We ran HSE12 on distrontium copper trioxide (Sr₂CuO₃) (space group Immm) ((001) in-plane biaxial strain of +1.2%) and found that its mean density of states in a window of roughly ±0.2 eV centred on EF is 0.079 states/eV per atom, its total energy per atom referenced to zero strain is 2.248 meV per atom and its half-trace of the in-plane stress tensor (compression negative) is 2.053 GPa.

We ran HISS on InGa2AlN2As2 (space group Pm) (at 4 GPa) and found that its mean density of states in a window of roughly ±0.2 eV centred on EF is 0.058 states/eV per atom.

We ran DFT (PBEsol) on MnAgF₆ (space group R-3) and found that its mean density of states in a window of roughly ±0.2 eV centred on EF is 0.664 states/eV per atom, its spin polarization P close to the Fermi level is 99.45 % and its maximum local spin moment is 2.252 μB.

When RhPtAl2 (space group Cmmm) is calculated with N12, the mean density of states in a window of roughly ±0.2 eV centred on EF is 0.326 states/eV per atom and the average vF is 7.139 10⁵ m/s.

When Ga₃AlN₂Sb₂ (space group Cmm2) (with the lattice vectors of Ga₃AlN₂As₂) is calculated with DFT (PBEsol), the mean density of states in a window of roughly ±0.2 eV centred on EF is 0.335 states/eV per atom.

We ran HSE06 hybrid DFT on W2AuPd3 (space group Pmm2) (+2.4% uniaxial strain along [001]) and found that its mean density of states in a window of roughly ±0.2 eV centred on EF is 0.403 states/eV per atom, its total energy per atom referenced to zero strain is 7.883 meV per atom and its applied uniaxial stress (σ > 0 for tension) is 6.744 GPa.

We ran DFT (PBEsol) on C16 Zr₂Ni (space group I4/mcm) and found that its mean density of states in a window of roughly ±0.2 eV centred on EF is 1.036 states/eV per atom.

When TaAlCo4 (space group F-43m) (on the lattice of TaNiCo4) is calculated with DFT-LDA, the mean density of states in a window of roughly ±0.2 eV centred on EF is 1.236 states/eV per atom.

When AlB2-type calcium disilicide is calculated with r2SCAN meta-GGA, the mean density of states in a window of roughly ±0.2 eV centred on EF is 0.490 states/eV per atom and the average vF is 6.979 10⁵ m/s.

We ran DFT (PBEsol) on Ag₅Cu₃ (space group P4/mmm) ([110] axis strained uniaxially by -1.5%) and found that its mean density of states in a window of roughly ±0.2 eV centred on EF is 0.271 states/eV per atom, its total energy per atom referenced to zero strain is 0.807 meV per atom and its applied uniaxial stress (σ > 0 for tension) is -1.239 GPa.

We ran WC on InAu₂Sb (space group Pm) ([010] axis strained uniaxially by +1.5%) and found that its mean density of states in a window of roughly ±0.2 eV centred on EF is 0.404 states/eV per atom and its average vF is 9.029 10⁵ m/s.

When CdWN₂ (space group P6₃/mmc) is calculated with DFT (PBEsol), the mean density of states in a window of roughly ±0.2 eV centred on EF is 0.136 states/eV per atom.

We ran DFT-LDA on La₂Rh (space group R-3m) and found that its mean density of states in a window of roughly ±0.2 eV centred on EF is 1.048 states/eV per atom and its average vF is 3.796 10⁵ m/s.

We ran HSE06 hybrid DFT on Ti3NiN (space group Cmcm) (on the lattice of Zr3NiN) and found that its mean density of states in a window of roughly ±0.2 eV centred on EF is 0.556 states/eV per atom.

We ran DFT (PBEsol) on Mn₄InAl (space group Cmmm) and found that its mean density of states in a window of roughly ±0.2 eV centred on EF is 0.967 states/eV per atom, its Voigt–Reuss–Hill shear modulus is 103.7 GPa, its Young's modulus E in the Hill approximation is 264.0 GPa, its Poisson's ratio (Hill) is 0.273, its aggregate compressional wave velocity VP is 6.435 km s⁻¹ and its transverse acoustic velocity vT in polycrystalline form is 3.596 km s⁻¹.

We ran HISS on Nb2W4Mo3 (space group P-3m1) and found that its mean density of states in a window of roughly ±0.2 eV centred on EF is 0.309 states/eV per atom.